Calculated properties

| compound | space group | system | theory | remark | result |
|---|---|---|---|---|---|
| tetragonal SrPt2GaGe | #129 | - | DFT-PBEsol | - | bulk modulus 106 GPa |
| monoclinic Ru2As3P | #6 | Re substitutional on Ru (next to 5 As and 1 P), 1/8 substitution | SCAN | - | net spin moment of the cell 1 μB; largest spin moment on one atom 0.712 μB |
| orthorhombic CdZnSeTe | #24 | neutral Se-site vacancy (site 1 of 2), supercell size: 32 atoms, reference: pure elements | r2SCAN+SOC | doubtful: it includes the strain energy of another functional's geometry | formation energy 3.30 eV |
| K2VBr6 | Fm-3m | neutral K vacancy, 36-atom cell | mBEEF | - | density of states within about 0.4 eV of the Fermi level 0.408 states/eV per atom; spin polarisation near the Fermi level 82.84 %; net spin moment of the cell 3 μB; largest spin moment on one atom 1.097 μB |
| monoclinic Cu2ZnSnSe3Te | #8 | Au substitutional on Zn, 1/4 substitution | PET-OMat-S (machine-learned potential) | - | substitution energy 1.21 eV |
| rhombohedral Ti7Sn4 | #166 | (10-11) facet, slab thickness = 9.5 Å | DFT-r2SCAN | - | work function 3.79 eV |
| trigonal Sc3Ir2Ni | #164 | Co substitutional on Ir (site 2 of 3), 1/12 substitution | r2SCAN+rVV10 | - | density of states within about 0.4 eV of the Fermi level 0.478 states/eV per atom |
| half-Heusler ScNiBi | - | - | DFT-PBEsol | - | calculated smallest direct gap 1.054 eV |
| rhombohedral InGa2B2Sb5 | #160 | (11-20) facet, slab thickness = 4.1 Å | optPBE-vdW | - | ionization potential 5.16 eV |
| tetragonal TaPt8 | #139 | (110) facet, slab thickness = 17.7 Å | DFT-PBEsol | - | surface energy 2.06 J/m² |
| MnCo2Ga4 | P4/mmm | neutral Co vacancy (12-fold site), 28-atom cell | DFT-PBEsol | - | density of states within about 0.4 eV of the Fermi level 0.600 states/eV per atom; spin polarisation near the Fermi level 0.65 %; net spin moment of the cell 0.802 μB; largest spin moment on one atom 2.162 μB |
| hexagonal Ta2V3Sn | #194 | Ga substitutional on Sn, 25% Ga doping | DFT-r2SCAN | - | lattice constant a 5.024 Å; lattice constant c 8.641 Å; mean distance from the doped site to its 12 nearest neighbours 2.767 Å; change in volume per atom -1.736 % |
| Heusler ScPd2Sn | - | - | optB88-vdW | - | density of states within about 0.2 eV of the Fermi level 0.508 states/eV per atom; mean Fermi velocity 4.809 10⁵ m/s |
| tetragonal CaRh2P2 | #139 | Au substitutional on Rh, 1/10 substitution | DFT (LDA) | doubtful: it includes the strain energy of another functional's geometry | substitution energy 1.90 eV |
| trigonal FeCo8Ni3 | #162 | (10-10) facet, slab thickness = 3.7 Å | optB88-vdW | doubtful: it includes the strain energy of another functional's geometry | surface energy 2.98 J/m² |
| hexagonal Y2Rh3Si | #194 | (10-10) facet, slab thickness = 14.2 Å | DFT-PBEsol | - | surface energy 1.87 J/m² |